Computed values

| crystal | system | functional | remark | result |
|---|---|---|---|---|
| BPSG with an atomic ratio B:P:Si = 3:2:14 (modeled as Si₂₈B₆P₄O₇₅) | reaction B-O + H2O → B-OH + H-O of one molecule with one B-O bond, averaged over 3 representative bonds | rev-vdW-DF2 on r2SCAN+rVV10 geometries | barely checked against measurements; the glass is a bond-switching model; probably about 0.2 eV too low, to judge by coupled cluster on molecules | saddle-point energy (isolated molecule + pristine glass taken as zero) 0.81 eV; reaction barrier measured from the molecule's most stable state beside the bond 1.27 eV |
| amorphous Ta₂O₅ with 4.7 OH per 100 Å² of surface | reaction O-H* + MoCl5 → O-MoCl4* + HCl at a full inhibitor layer of (dimethylamino)trimethylsilane (bound by SiMe3(NMe2) + H* → SiC3H9* + C2H7N; 3.9 per nm²), less one molecule per cell,, in-plane cell area 1.27 nm² | r2SCAN+rVV10 | not checked against measurements; from a constrained structure, not a true saddle; one patch of a glass that a learned potential made; the slab has a lower form; the true top may be higher | apparent barrier (transition state vs. separated reactants) 0.74 eV; ETS − EIS, with the adsorbed state as initial state (IS) 1.26 eV; transition-state energy difference between the inhibited and uninhibited surfaces (inhibited − uninhibited, each at its best site) 2.88 eV |
| Ru(0001) (clean surface) | reaction HfCp(NMe2)3 → Hf(C5H5)(NMe2)2* + NMe2* (HfCp(NMe2)3 = (cyclopentadienyl)tris(dimethylamido)hafnium) at a full inhibitor layer of pivalic acid (bound by tBuCOOH → C5H9O2* + ½ H2; 3.8 per nm²), in-plane cell area 1.57 nm² | optB88-vdW//r2SCAN+rVV10 | not checked against measurements; from a constrained structure, not a true saddle; the inhibitors move aside, over an unknown barrier | apparent barrier (transition state vs. separated reactants) 4.23 eV; ETS − EIS, with the adsorbed state as initial state (IS) 5.06 eV; transition-state energy difference between the inhibited and uninhibited surfaces (inhibited − uninhibited, each at its best site) 5.94 eV |
| TiN(100) (clean surface) | reaction [C2H6N]* + Mo(C6H6)2 → [C2H6N]Mo(C6H6)* + C6H6 at a full inhibitor layer of bis(dimethylamino)dimethylsilane (bound by SiMe2(NMe2)2 → SiC4H12N* + C2H6N*; 1.1 per nm²), in-plane cell area 1.78 nm² | r2SCAN+rVV10 | not checked against measurements; a structure isn't fully relaxed; from a constrained structure, not a true saddle; the true top may be higher | apparent barrier (transition state vs. separated reactants) 1.38 eV |
| Cu(111) (clean surface) | reaction [C4H10N]* + Ru(EtCp)2 → EtCp* + [C4H10N]Ru(EtCp) (Ru(EtCp)2 = bis(ethylcyclopentadienyl)ruthenium) at a full inhibitor layer of butylamine (bound by BuNH2 → C4H10N* + ½ H2; 6.1 per nm²), less one molecule per cell,, in-plane cell area 1.48 nm² | rev-vdW-DF2//r2SCAN+rVV10 | not checked against measurements; a higher saddle may lie on the way; an inhibitor lifts off the surface, over an unknown barrier; from a constrained structure, not a true saddle; includes a rearrangement of the surface; the reference layer relaxed to a lower form; the top may be a constrained point on the way into the layer | apparent barrier (transition state vs. separated reactants) 2.17 eV; ETS − EIS, with the adsorbed state as initial state (IS) 2.84 eV |
| W(110) (clean surface) | reaction HfCp(NMe2)3 → C11H22HfN3* + H* (by C-H scission; HfCp(NMe2)3 = (cyclopentadienyl)tris(dimethylamido)hafnium) at a full inhibitor layer of iodoethane (bound by EtI → C2H4* + I* + ½ H2; 2.7 per nm²), in-plane cell area 1.48 nm² | r2SCAN+rVV10 | not checked against measurements; an unconfirmed saddle; the inhibitors move aside, over an unknown barrier | apparent barrier (transition state vs. separated reactants) 0.08 eV; ETS − EIS, with the adsorbed state as initial state (IS) 0.85 eV; transition-state energy difference between the inhibited and uninhibited surfaces (inhibited − uninhibited, each at its best site) 3.29 eV |
| amorphous HfO₂ with 6.7 OH per 100 Å² of surface | reaction O-H* + MoO2Cl2 → O-MoO2Cl* + HCl at a full inhibitor layer of butanethiol (bound by BuSH + OH* → C4H9S* + H2O; 3.3 per nm²), less one molecule per cell,, in-plane cell area 1.19 nm² | optB88-vdW//r2SCAN+rVV10 | not checked against measurements; one patch of a glass that a learned potential made | apparent barrier (transition state vs. separated reactants) -0.64 eV; ETS − EIS, with the adsorbed state as initial state (IS) 0.56 eV; transition-state energy difference between the inhibited and uninhibited surfaces (inhibited − uninhibited, each at its best site) 0.33 eV; reaction energy with the products still adsorbed, referenced to the separated reactants -0.93 eV; overall energy change of reaction from isolated reactants to isolated products -0.47 eV |
| bare C54 TiSi₂(001) surface | reaction Mo(CO)6 → Mo(CO)5* + CO* (with further changes of bonds), in-plane cell area 1.57 nm² | RPBE//r2SCAN+rVV10 | r2SCAN+rVV10 missed its lab check on barriers; other bonds change too; the slab has a lower form | apparent barrier (transition state vs. separated reactants) -0.29 eV |
| a-Si₃N₄ surface bearing 4.3 NH₂ groups and 4.3 NH groups per nm² | reaction [C6H4N3]* + Ru(EtCp)2 → EtCp* + [C6H4N3]Ru(EtCp) (Ru(EtCp)2 = bis(ethylcyclopentadienyl)ruthenium) at a full inhibitor layer of benzotriazole (bound by benzotriazole + NH2* → C6H4N3* + NH3; 3.4 per nm²), less one molecule per cell,, in-plane cell area 1.16 nm² | r2SCAN+rVV10 | not checked against measurements; from a constrained structure, not a true saddle; its edge-sharing tetrahedra may be unusually reactive; one patch of a glass that a learned potential made; the slab has a lower form | apparent barrier (transition state vs. separated reactants) 4.39 eV; ETS − EIS, with the adsorbed state as initial state (IS) 5.49 eV |
| Pt(111) (clean surface) | reaction Ru(tmm)(CO)3 → Ru(tmm)(CO)2* + CO* (Ru(tmm)(CO)3 = tricarbonyl(trimethylenemethane)ruthenium) at a full inhibitor layer of aniline (bound by aniline → aniline*; 1.8 per nm²), less one molecule per cell,, in-plane cell area 1.67 nm² | optB88-vdW//r2SCAN+rVV10 | not checked against measurements | apparent barrier (transition state vs. separated reactants) -3.13 eV; ETS − EIS, with the adsorbed state as initial state (IS) 0.28 eV; transition-state energy difference between the inhibited and uninhibited surfaces (inhibited − uninhibited, each at its best site) -0.10 eV; reaction energy with the products still adsorbed, referenced to the separated reactants -3.52 eV |
| amorphous SiO₂ with 4.1 OH per 100 Å² of surface | reaction O-H* + HfCpCl3 → O-Hf(C5H5)Cl2* + HCl (HfCpCl3 = trichloro(cyclopentadienyl)hafnium) at a full inhibitor layer of bis(dimethylamino)dimethylsilane (bound by SiMe2(NMe2)2 + H* → SiC4H12N* + C2H7N; 2.1 per nm²), in-plane cell area 1.45 nm² | rev-vdW-DF2//r2SCAN+rVV10 | not checked against measurements; one patch of a glass that a learned potential made; the slab has a lower form | apparent barrier (transition state vs. separated reactants) 0.47 eV; ETS − EIS, with the adsorbed state as initial state (IS) 1.19 eV; transition-state energy difference between the inhibited and uninhibited surfaces (inhibited − uninhibited, each at its best site) 0.80 eV; reaction energy with the products still adsorbed, referenced to the separated reactants 0.46 eV; overall energy change of reaction from isolated reactants to isolated products 0.54 eV |
| amorphous Al₂O₃ with 7.2 OH per 100 Å² of surface | reaction O-H* + Hf(MeCp)2Me2 → O-Hf(MeCp)Me2* + MeCpH (Hf(MeCp)2Me2 = dimethylbis(methylcyclopentadienyl)hafnium), in-plane cell area 2.22 nm² | ωB97M-V//r2SCAN+rVV10 | r2SCAN+rVV10 missed its lab check on barriers; one patch of a glass that a learned potential made; the slab has a lower form | apparent barrier (transition state vs. separated reactants) -0.11 eV |
| hydroxylated ZrO₂(-111) in the monoclinic phase, with 4.5 bridging OH/nm² | reaction MoCl5 → MoCl4* + Cl* at a full inhibitor layer of butanethiol (bound by BuSH + OH* → C4H9S* + H2O; 3.0 per nm²), less one molecule per cell,, in-plane cell area 1.33 nm² | r2SCAN+rVV10 | not checked against measurements; from a constrained structure, not a true saddle; the true top may be higher | apparent barrier (transition state vs. separated reactants) -1.23 eV; ETS − EIS, with the adsorbed state as initial state (IS) 1.06 eV; transition-state energy difference between the inhibited and uninhibited surfaces (inhibited − uninhibited, each at its best site) 1.71 eV |
| Mo(110) (clean surface) | reaction MoCl5 → MoCl4* + Cl* at a full inhibitor layer of 1-hexyne (bound by BuCCH → C6H9* + ½ H2; 5.9 per nm²), in-plane cell area 1.54 nm² | r2SCAN+rVV10 | not checked against measurements; a structure isn't fully relaxed; the top may be a constrained point on the way into the layer | apparent barrier (transition state vs. separated reactants) 1.99 eV |
| hydrogenated amorphous silicon carbonitride (SiCN:H) with 39% H (modelled as Si36N22C28H54) | reaction Si-H + HBr → Si-Br + H2 of one molecule with one Si-H bond, at one 1.49 Å bond picked for a low product, with the attacked Si bonded to 1 H and 3 N, and the leaving H to 1 Si | r2SCAN on r2SCAN+rVV10 geometries | barely checked against measurements; the glass is a bond-switching model; other bonds change too; probably about 0.2 eV too low, to judge by coupled cluster on molecules | saddle-point energy (isolated molecule + pristine glass taken as zero) 1.24 eV; reaction barrier measured from the molecule's most stable state beside the bond 0.70 eV |
| amorphous InGaZnO₄ with 6.9 OH per 100 Å² of surface | reaction O-H* + HfCl4 → O-HfCl3* + HCl at a full inhibitor layer of (dimethylamino)trimethylsilane (bound by SiMe3(NMe2) + H* → SiC3H9* + C2H7N; 3.4 per nm²), less one molecule per cell,, in-plane cell area 1.16 nm² | ωB97M-V//r2SCAN+rVV10 | not checked against measurements; from a constrained structure, not a true saddle; one patch of a glass that a learned potential made; the slab has a lower form; the top may be a constrained point on the way into the layer | apparent barrier (transition state vs. separated reactants) -0.36 eV; transition-state energy difference between the inhibited and uninhibited surfaces (inhibited − uninhibited, each at its best site) 1.41 eV |